| compound | system | functional | remark | formation energy of a Cu vacancy, E_f^vac [eV] | formation energy of the Cu self-interstitial atom (SIA) [eV] |
|---|---|---|---|---|---|
| Cu self-diffusion along the coincidence interface of Cu(111) with Ta-terminated trigonal Ta2N(0001) | surface cell ratio 13:9, misorientation 13.9°, ε1 = -1.2% and ε2 = -1.2% in Ta2N | DFT-r2SCAN | this method missed its lab check; an idealized interface | 0.22 | 2.43 |